## KAg2TaS4 (I-42m)
r²SCAN+rVV10 results
computed band gap Eg: 0.97 eV

## rhombohedral SrSiF6 (R-3m, no. 166)
r²SCAN+U, at the excited state's structure results
energy distance of the 5d state of divalent europium below the bottom of the conduction band: 1.37 eV

## tetragonal Hf2CoGa8 (P4/mmm, no. 123), hydrogen at an interstitial site
BEEF-vdW results
binding energy of a single interstitial H atom: -0.89 eV
effective volume of one added hydrogen atom: 3.3 Å^3
change in total magnetic moment of the cell on adding one H atom: 0.00 Bohr magnetons

## tetragonal LaZrBi (P4/nmm, no. 129)
DFT (PBE) results
mean atomic volume: 29.6 Å^3/atom

## Ge: germanium with 1 B and 1 N added, and 3 Ge removed, in charge state −1, structure c3bbf3
PBEsol results
net change in energy since the start: -0.19 eV

## monoclinic MnV2O7 (C2, no. 5), neutral oxygen vacancy
r²SCAN+U results
total magnetic moment difference (cell with one vacancy minus perfect cell): 2 Bohr magnetons

## tetragonal KLaHfO4 (P4/nmm, no. 129)
DFT (r2SCAN) results
weighted surface energy of the Wulff shape: 0.54 J m⁻²
proportion of the equilibrium particle surface occupied by the dominant facet type: 58 %
flatness of the equilibrium crystal habit: 3.05
particle elongation (Gibbs–Wulff construction): 1
Wulff shape sphericity Ψ: 0.74
ΔEf (5 nm particle): -3.251 eV per atom

## monoclinic TlBiO2 (P2/c, no. 13)
r²SCAN+rVV10 results
mean atomic volume: 19.9 Å^3/atom

## 550 °C-annealed GaP with a GaAs content of 32% and beryllium doping of 10^19.3 cm⁻³ (growth conditions: 1000 °C, anion share 0.5, 10^−1 bar hydrogen)
HSE (33% exact exchange) with charged-cell correction results
acceptor energy level: 0.0332 eV

## tetragonal LiTlO2 (I4_1/amd, no. 141)
DFT (r2SCAN) results
remark: no self-trapped carrier was found
hole self-trapping energy: 0.00 eV

## TiRu (B2) with the Ru-richness parameter set to 0.02
PBE surface energies in the Wulff construction results
proportion of the predominant facets: 53.5 %

## triclinic Pb7PtI16 (P-1, no. 2)
rev-vdW-DF2 results
heat of formation: -0.54 eV per atom